Simulation summary

With r2SCAN meta-GGA, we obtain for Ti2TaSi2 (titanium tantalum silicide) (space group P4/mbm) an electrons per atom (filled shells, Ti 3d) of 3.0, a band centre from the Fermi level (filled shells, Ti 3d) of -1.87 eV, an electrons per atom (filled shells, Ta 5d) of 4.1, a band centre from the Fermi level (filled shells, Ta 5d) of -1.95 eV, an electrons per atom (filled shells, Si 3p) of 3.0 and a band centre from the Fermi level (filled shells, Si 3p) of -3.58 eV.
With r2SCAN+U+rVV10, we obtain for FeI3Cl4 (space group Imm2) an electrons per atom (filled shells, Fe 3d) of 5.8, a band centre from the valence band top (filled shells, Fe 3d) of -5.92 eV, an electrons per atom (filled shells, I 5p) of 4.8, a band centre from the valence band top (filled shells, I 5p) of -2.09 eV, an electrons per atom (filled shells, Cl 3p) of 5.5 and a band centre from the valence band top (filled shells, Cl 3p) of -2.21 eV.
Calculations on La4CoNi3 (space group Pmm2) with r2SCAN meta-GGA yield an electrons per atom (filled shells, Ni 3d) of 8.9 and a band centre from the Fermi level (filled shells, Ni 3d) of -1.79 eV.
With r2SCAN+U, we obtain for cryolite-type trisodium hexafluorochromate an electrons per atom (filled shells, Cr 3d) of 3.9, a band centre from the valence band top (filled shells, Cr 3d) of -2.02 eV, an electrons per atom (filled shells, F 2p) of 5.7 and a band centre from the valence band top (filled shells, F 2p) of -3.50 eV.
Calculations on NbMoIrPt (space group Pmmm) with r2SCAN meta-GGA yield an electrons per atom (filled shells, Pt 5d) of 8.7 and a band centre from the Fermi level (filled shells, Pt 5d) of -4.35 eV.
With r2SCAN meta-GGA, we obtain for the Hf-Pd-In compound HfPd8In2 (space group C2/m) an electrons per atom (filled shells, In 5p) of 2.0 and a band centre from the Fermi level (filled shells, In 5p) of -3.65 eV.
Calculations on ThPu2C2 (thorium plutonium carbide) (space group R-3m) with r2SCAN meta-GGA yield an electrons per atom (filled shells, C 2p) of 3.0 and a band centre from the Fermi level (filled shells, C 2p) of -2.17 eV.
With r2SCAN meta-GGA, we obtain for Nb12PtSn3 (space group Pmmm) an electrons per atom (filled shells, Nb 4d) of 4.3, a band centre from the Fermi level (filled shells, Nb 4d) of -1.99 eV, an electrons per atom (filled shells, Pt 5d) of 8.7, a band centre from the Fermi level (filled shells, Pt 5d) of -4.34 eV, an electrons per atom (filled shells, Sn 5s) of 1.2 and a band centre from the Fermi level (filled shells, Sn 5s) of -8.50 eV.
With r2SCAN meta-GGA, we obtain for Ba2Sr4Ag (space group P2/m) an electrons per atom (filled shells, Ba 5p) of 6.0, a band centre from the Fermi level (filled shells, Ba 5p) of -14.84 eV, an electrons per atom (filled shells, Ag 4d) of 9.9 and a band centre from the Fermi level (filled shells, Ag 4d) of -5.27 eV.
With r2SCAN meta-GGA, we obtain for ZrPtSb (zirconium platinum antimonide) (space group Pnma) an electrons per atom (filled shells, Zr 4d) of 3.1, a band centre from the Fermi level (filled shells, Zr 4d) of -2.50 eV, an electrons per atom (filled shells, Pt 5d) of 9.0, a band centre from the Fermi level (filled shells, Pt 5d) of -4.15 eV, an electrons per atom (filled shells, Sb 5s) of 1.5 and a band centre from the Fermi level (filled shells, Sb 5s) of -10.71 eV.
Calculations on the Nb-Fe-Co compound NbFe4Co (space group F-43m) with r2SCAN meta-GGA yield an electrons per atom (filled shells, Nb 4d) of 4.4, a band centre from the Fermi level (filled shells, Nb 4d) of -2.77 eV, an electrons per atom (filled shells, Fe 3d) of 6.8, a band centre from the Fermi level (filled shells, Fe 3d) of -2.58 eV, an electrons per atom (filled shells, Co 3d) of 7.7 and a band centre from the Fermi level (filled shells, Co 3d) of -2.59 eV.
Calculations on Fe3PdP8 (iron palladium phosphide) (space group P2/m) with r2SCAN meta-GGA yield an electrons per atom (filled shells, Fe 3d) of 7.0, a band centre from the Fermi level (filled shells, Fe 3d) of -2.22 eV, an electrons per atom (filled shells, Pd 4d) of 8.9, a band centre from the Fermi level (filled shells, Pd 4d) of -4.85 eV, an electrons per atom (filled shells, P 3p) of 3.4 and a band centre from the Fermi level (filled shells, P 3p) of -4.41 eV.
Calculations on the Mo-Pt-Cu compound MoPt6Cu (space group P4/mmm) with r2SCAN meta-GGA yield an electrons per atom (filled shells, Mo 4d) of 5.1, a band centre from the Fermi level (filled shells, Mo 4d) of -3.62 eV, an electrons per atom (filled shells, Pt 5d) of 8.9, a band centre from the Fermi level (filled shells, Pt 5d) of -3.77 eV, an electrons per atom (filled shells, Cu 3d) of 9.8 and a band centre from the Fermi level (filled shells, Cu 3d) of -2.08 eV.
With r2SCAN meta-GGA, we obtain for Ca3Pt6SiB2 (space group R-3m) an electrons per atom (filled shells, Pt 5d) of 9.0, a band centre from the Fermi level (filled shells, Pt 5d) of -4.19 eV, an electrons per atom (filled shells, Si 3p) of 3.3, a band centre from the Fermi level (filled shells, Si 3p) of -3.69 eV, an electrons per atom (filled shells, B 2p) of 2.6 and a band centre from the Fermi level (filled shells, B 2p) of -5.37 eV.
With r2SCAN meta-GGA, we obtain for the Pd-Ag compound Pd13Ag3 (space group Amm2) an electrons per atom (filled shells, Pd 4d) of 9.3, a band centre from the Fermi level (filled shells, Pd 4d) of -2.33 eV, an electrons per atom (filled shells, Ag 4d) of 9.8 and a band centre from the Fermi level (filled shells, Ag 4d) of -4.19 eV.
With r2SCAN+rVV10, we obtain for MgCdMnTe3 (magnesium cadmium manganese telluride) (space group P3m1) an electrons per atom (filled shells, Cd 4d) of 10, a band centre from the valence band top (filled shells, Cd 4d) of -8.17 eV, an electrons per atom (filled shells, Mn 3d) of 5.3, a band centre from the valence band top (filled shells, Mn 3d) of -2.93 eV, an electrons per atom (filled shells, Te 5s) of 1.9 and a band centre from the valence band top (filled shells, Te 5s) of -10.63 eV.
Calculations on La3Pd3Pt (space group Imm2) with r2SCAN meta-GGA yield an electrons per atom (filled shells, La 5d) of 2.0, a band centre from the Fermi level (filled shells, La 5d) of -2.41 eV, an electrons per atom (filled shells, La 4f) of 0.2, a band centre from the Fermi level (filled shells, La 4f) of -2.34 eV, an electrons per atom (filled shells, Pd 4d) of 9.3 and a band centre from the Fermi level (filled shells, Pd 4d) of -3.20 eV.
With r2SCAN+U, we obtain for MgCoTeO6 (space group P-31c) an electrons per atom (filled shells, Co 3d) of 6.9, a band centre from the valence band top (filled shells, Co 3d) of -3.55 eV, an electrons per atom (filled shells, Te 5s) of 0.7, a band centre from the valence band top (filled shells, Te 5s) of -9.41 eV, an electrons per atom (filled shells, Te 5p) of 1.2 and a band centre from the valence band top (filled shells, Te 5p) of -5.44 eV.
Calculations on SrPuO2(TeO3)2 (space group C2/m) with r2SCAN+rVV10 yield an electrons per atom (filled shells, Te 5p) of 1.9, a band centre from the valence band top (filled shells, Te 5p) of -3.92 eV, an electrons per atom (filled shells, O 2p) of 4.8 and a band centre from the valence band top (filled shells, O 2p) of -2.58 eV.
Calculations on C8H24As6BiN2RbS12 (space group R-3) with r2SCAN+rVV10 yield an electrons per atom (filled shells, N 2p) of 2.3, a band centre from the valence band top (filled shells, N 2p) of -7.42 eV, an electrons per atom (filled shells, H 1s) of 0.6, a band centre from the valence band top (filled shells, H 1s) of -6.49 eV, an electrons per atom (filled shells, S 3p) of 4.5 and a band centre from the valence band top (filled shells, S 3p) of -2.22 eV.
With r2SCAN meta-GGA, we obtain for the Sc-Co-Ru-Sn compound Sc3CoRu2Sn3 (space group P-62m) an electrons per atom (filled shells, Sn 5s) of 1.4, a band centre from the Fermi level (filled shells, Sn 5s) of -7.91 eV, an electrons per atom (filled shells, Sn 5p) of 2.9 and a band centre from the Fermi level (filled shells, Sn 5p) of -3.15 eV.
Calculations on Cs2Ca(TeO3)2 (space group R-3m) with r2SCAN meta-GGA yield an electrons per atom (filled shells, O 2p) of 5.1 and a band centre from the valence band top (filled shells, O 2p) of -1.80 eV.
With r2SCAN meta-GGA, we obtain for Ti3AsN2 (space group P6_3/mmc) an electrons per atom (filled shells, Ti 3d) of 2.7, a band centre from the Fermi level (filled shells, Ti 3d) of -3.35 eV, an electrons per atom (filled shells, As 4s) of 1.6, a band centre from the Fermi level (filled shells, As 4s) of -11.94 eV, an electrons per atom (filled shells, As 4p) of 3.6 and a band centre from the Fermi level (filled shells, As 4p) of -3.98 eV.
With r2SCAN+rVV10, we obtain for GeNTe (space group C2/m) an electrons per atom (filled shells, Ge 4s) of 1.9, a band centre from the valence band top (filled shells, Ge 4s) of -7.64 eV, an electrons per atom (filled shells, Ge 4p) of 2.0, a band centre from the valence band top (filled shells, Ge 4p) of -3.49 eV, an electrons per atom (filled shells, N 2p) of 3.0 and a band centre from the valence band top (filled shells, N 2p) of -7.93 eV.
Calculations on TlIn2Ga3I6 (thallium indium gallium iodide) (space group C2/m) with r2SCAN+rVV10 yield an electrons per atom (filled shells, Tl 6s) of 2.0, a band centre from the valence band top (filled shells, Tl 6s) of -5.09 eV, an electrons per atom (filled shells, Tl 6p) of 1.0, an electrons per atom (filled shells, In 5s) of 1.9, a band centre from the valence band top (filled shells, In 5s) of -3.35 eV and an electrons per atom (filled shells, In 5p) of 1.0.
Calculations on the Tm-Ir compound Tm5Ir3 (space group P6_3/mcm) with r2SCAN meta-GGA yield an electrons per atom (filled shells, Tm 5d) of 2.0, a band centre from the Fermi level (filled shells, Tm 5d) of -2.68 eV, an electrons per atom (filled shells, Ir 5d) of 8.1 and a band centre from the Fermi level (filled shells, Ir 5d) of -2.78 eV.
With r2SCAN meta-GGA, we obtain for ordered Cr2Sn0.5Ge0.5C (space group P-6m2) an electrons per atom (filled shells, Cr 3d) of 5.0, a band centre from the Fermi level (filled shells, Cr 3d) of -2.70 eV, an electrons per atom (filled shells, Sn 5s) of 1.4, a band centre from the Fermi level (filled shells, Sn 5s) of -7.84 eV, an electrons per atom (filled shells, Sn 5p) of 2.8 and a band centre from the Fermi level (filled shells, Sn 5p) of -3.97 eV.
Calculations on La2Ir4SnSb3 (space group P-4m2) with r2SCAN meta-GGA yield an electrons per atom (filled shells, Sn 5s) of 1.3, a band centre from the Fermi level (filled shells, Sn 5s) of -8.13 eV, an electrons per atom (filled shells, Sn 5p) of 2.6, a band centre from the Fermi level (filled shells, Sn 5p) of -3.73 eV, an electrons per atom (filled shells, Sb 5s) of 1.5 and a band centre from the Fermi level (filled shells, Sb 5s) of -10.62 eV.
With r2SCAN meta-GGA, we obtain for the La-Y-Co compound LaY3Co (space group Pm-3m) an electrons per atom (filled shells, La 5d) of 2.4, a band centre from the Fermi level (filled shells, La 5d) of -1.00 eV, an electrons per atom (filled shells, La 4f) of 0.1, a band centre from the Fermi level (filled shells, La 4f) of -0.64 eV, an electrons per atom (filled shells, Y 4d) of 2.0 and a band centre from the Fermi level (filled shells, Y 4d) of -1.40 eV.
Calculations on Cs7O (cesium oxide) (space group P-6m2) with r2SCAN meta-GGA yield an electrons per atom (filled shells, Cs 5p) of 6.0, a band centre from the Fermi level (filled shells, Cs 5p) of -10.97 eV, an electrons per atom (filled shells, O 2p) of 5.4 and a band centre from the Fermi level (filled shells, O 2p) of -2.02 eV.
With r2SCAN+rVV10, we obtain for SrCuTe2Se4 (space group I-42m) an electrons per atom (filled shells, Se 4p) of 4.7 and a band centre from the Fermi level (filled shells, Se 4p) of -3.03 eV.
With r2SCAN meta-GGA, we obtain for Rh3GeBi2 (space group Cmc21) an electrons per atom (filled shells, Rh 4d) of 8.4, a band centre from the Fermi level (filled shells, Rh 4d) of -2.50 eV, an electrons per atom (filled shells, Ge 4s) of 1.4, a band centre from the Fermi level (filled shells, Ge 4s) of -9.22 eV, an electrons per atom (filled shells, Ge 4p) of 2.6 and a band centre from the Fermi level (filled shells, Ge 4p) of -3.80 eV.